HISS predicts that a Ni_Zr center in baddeleyite (ZrO2) (net spin moment: 1 μB for charge -1, 2 μB for charge -2) (remark: this method missed its lab check) has a transition level above valence band (-1/-2) of 1.63 eV and a transition level below conduction band (-1/-2) of 4.51 eV.
HISS predicts that V_O–Ga_Hf in ordered Hf0.5Zr0.5O2 [Pc] (O site, CN = 2 Hf + 1 Zr, ⟨d⟩ = 2.11 Å, M = 0 μB (q = +1) and 1 μB (q = 0), metastable geometry for q = +1) (remark: one charge is never the lowest (negative U); this method missed its lab check) has a transition level above valence band (+1/0) of 4.81 eV and a transition level below conduction band (+1/0) of 1.69 eV.
DD-RSH-CAM + a hydrogenic model with r²SCAN's band mass gives an Al_Sn center in alpha-SnO [P4/nmm] (remark: an unsure finite-size correction; the host's gap may be too wide; this method missed its lab check) a transition level above valence band (+1/0) of 0.55 eV.
HSE06 hybrid DFT predicts that an Au_Mg center in MgAl2O4 spinel (remark: spin-orbit coupling matters here, and is left out; less sure for a partly filled d or f shell; the host's gap may be too narrow) has a transition level above valence band (+2/+1) of 1.05 eV, a transition level below conduction band (+2/+1) of 6.13 eV, a transition level above valence band (+1/0) of 1.78 eV, a transition level below conduction band (+1/0) of 5.40 eV, a transition level above valence band (0/-1) of 3.23 eV and a transition level below conduction band (0/-1) of 3.95 eV.